First-principles data

r2SCAN shifted to the HSE06 gap + spin-orbit coupling gives Ba2SrI6 in P-62m an index of refraction at 589 nm for light polarized perpendicular to the c-axis of 2.16 and a refractive index for 589 nm light polarised parallel to the c-axis of 2.12.
r²SCAN predicts that Sc4ZrRu in P4/mmm has a plasma frequency ωp of 2.97 eV, a square root of the mean-square Fermi velocity of 2.87 ×10⁵ m/s, a bulk resistivity × electron mean free path of 17.2 ×10⁻¹⁶ Ω m², a lowest plasma frequency ωp of 2.36 eV, a highest plasma frequency ωp in any direction of 3.23 eV and a ρ0λ along the best axis of 14.4 ×10⁻¹⁶ Ω m².
r²SCAN predicts that the 119Sn Mössbauer spectrum of BaAu6Sn2 in P4/mmm has a Sn isomer shift relative to CaSnO3 or SnO2 of 1.85 mm/s, a Mössbauer quadrupole splitting of tin of -0.64 mm/s, a Vzz at the Sn nucleus of 7.70 ×10²¹ V/m² and a η of the EFG at Sn of 0.00.
r²SCAN gives Al13Mn4Si4 in F-43m a ⟨V_Bader⟩(Mn) of 20.1 Å^3, a ⟨V_Bader⟩(Al) of 11.3 Å^3 and a ⟨V_Bader⟩(Si) of 21.2 Å^3.
r2SCAN+rVV10 gives La6As2P3Se in C2/m an atomic volume of 28 Å3/atom.
r²SCAN gives ZnMgCa2 in P4/mmm a product of resistivity and electron mean free path along the least favourable axis of 12.2 ×10⁻¹⁶ Ω m².
r²SCAN gives Co8Ge in I4/mmm a ⟨V_Bader⟩(Co) of 10.8 Å^3 and a ⟨V_Bader⟩(Ge) of 13.7 Å^3.
r²SCAN predicts that DyAgSb2 in P4/nmm has a plasma frequency ωp of 4.54 eV, a square root of the mean-square Fermi velocity of 8.24 ×10⁵ m/s, a bulk resistivity × electron mean free path of 22.8 ×10⁻¹⁶ Ω m², a lowest plasma frequency ωp of 2.08 eV, a highest plasma frequency ωp in any direction of 5.37 eV and a ρ0λ along the best axis of 17.0 ×10⁻¹⁶ Ω m².